Computed values

With r2SCAN+rVV10, we obtain for a (112̄0) slab of CuBiSI₂ (P3m1) a surface energy per unit area of 0.3 J/m².
Calculations on Be₂CaSrO₄ (Pc) with r2SCAN+rVV10 yield a shear modulus of elasticity of 47 GPa and a Young's modulus (Y) of 125 GPa.
Calculations on manganese metasilicate (C2/c) with HSE06 yield a calculated direct band gap of 4.21 eV, a ρ of 3.70 g/cm3 and an energy relative to the most stable decomposition products of 6 meV per atom. When MnSiO3 (rhodonite, P-1) is measured, the density is 3.57 g/cm³ (single crystal, natural gem crystals, specific gravity).
Calculations on MoB₂O₆ (P2₁) with r2SCAN+U+rVV10 yield a bulk modulus of 32 GPa.
With r2SCAN, we obtain for Th₂Y₇C₃N₃F₆ (Cm) a volume of 15 Å^3/atom.
With r2SCAN, we obtain for a (111) slab of Ta₂HfN (P4/nmm) a surface energy per unit area of 2.4 J/m².
With r2SCAN+rVV10, we obtain for Nb₆SrO₁₆ (Amm2) a magnetic moment per atom of 0.0 Bohr magnetons per atom.
Calculations on VCu₂I₅ (Pm) with r2SCAN yield a volume of 32 Å^3/atom.
With r2SCAN+rVV10, we obtain for a (331) slab of In₇TlP₈ (F4̄3m) (remark: may be polar) a surface energy per unit area of 0.9 J/m².
With r2SCAN, we obtain for Al₃GeSe₂ (P3m1) a volume of 25 Å^3/atom.
With r2SCAN, we obtain for Al8SnO14 (C2/m) a shear modulus of elasticity of 84 GPa and a Young's modulus (Y) of 208 GPa.
Calculations on CdCa₃O₄ (Pm3̄m) with G₀W₀@r2SCAN, before the exciton yield a calculated G0W0 band gap without excitonic effects of 3.00 eV.
Calculations on FeTaO4 (Pmma) with r2SCAN+U yield a max. atomic moment of 3.86 μB, a magnetization of 0.00 T and an E(lowest non-FM order) − E(FM) of -145.2 meV per magnetic atom. In experiments on FeTaO4 (P42/mnm), the ordered moment is 2.96 μB (for Fe, 77 K).
With r2SCAN+rVV10, we obtain for NaTaTe2 (P21/m) a formation energy from the elements of -0.6 eV per atom.
With r2SCAN+U, we obtain for KFeAs2O7 (P21/c) (element: O, face: (0 0 1)) an energy to create one oxygen vacancy on a crystal facet of 1.28 eV.
With r2SCAN, we obtain for V₂La₂NaKO₈ (P4mm) a formation energy from the elements of -3.0 eV per atom.
With r2SCAN+rVV10, we obtain for MgIn2SnN4 (Pc) a ρ of 6.09 g/cm3, an energy relative to the most stable decomposition products of 1 meV per atom and an energy of cohesion of 4.06 eV per atom.
With r2SCAN, we obtain for TcTa₃S₆ (P6₃22) a magnetic moment per atom of 0.0 Bohr magnetons per atom.
Calculations on Mo₆WTi₂₁N₃₀ (P3̄1m) with r2SCAN yield a ρ of 6.41 g/cm3, an energy of cohesion of 6.41 eV per atom and a DOS(E_F) of 0.438 per eV per atom.
With r2SCAN, we obtain for a (011̄2) slab of AgLaO₂ (R3̄m) a r2SCAN-calculated energy of nondissociative adsorption of H₂ of -0.08 eV.
Calculations on Rh₈Fe₁₅B₆ (Fm3̄m) with r2SCAN yield a magnetic moment per atom of 1.6 Bohr magnetons per atom.
Calculations on Be₇Zn₇CuTlS₁₆ (Cm) with r2SCAN yield a calculated band gap of 0.5 eV.
With r2SCAN, we obtain for a (100) slab of AlCu₃Te₃ (Pnma) an ionisation energy of 4.2 eV.
With r2SCAN+rVV10, we obtain for GaInNa₂Te₄ (I4̄2m) a shear modulus of elasticity of 8 GPa and a Young's modulus (Y) of 23 GPa.
Calculations on Os₁₀Ta₃Zr₂Sc₅ (C2/m) with r2SCAN yield a ρ of 14.42 g/cm3, an energy relative to the most stable decomposition products of -3 meV per atom, an energy of cohesion of 7.43 eV per atom and a DOS(E_F) of 0.21 per eV per atom.
With PBEsol, we obtain for Zr₂Y₂LuCsN₆ (P3̄m1) a magnetic moment per atom of 0.0 Bohr magnetons per atom.
With r2SCANh, we obtain for Al₂Ca₂Ge₂Te (P3m1) a calculated direct band gap of 0.81 eV, a calculated band gap with SOC of 0.43 eV, a ρ of 3.93 g/cm3 and an energy relative to the most stable decomposition products of 60 meV per atom.
Calculations on KTaNbMoSi6N12 (P-6) with r2SCAN yield a volume of 12 Å^3/atom.
Calculations on Si₃₁C (I4̄3m) with r2SCAN yield a magnetic moment per atom of 0.0 Bohr magnetons per atom.
Calculations on Bi₂Ga₆Rh₈K (P4/mmm) with r2SCAN yield a formation energy from the elements of -0.6 eV per atom.
Calculations on In₄Au₁₁AgPd₂₀Ti₄ (P1̄) with r2SCAN yield a shear modulus of elasticity of 46 GPa and a Young's modulus (Y) of 125 GPa.
With r2SCAN, we obtain for a (100) slab of BeNi₆Ta (Fm3̄m) a surface energy per unit area of 2.6 J/m².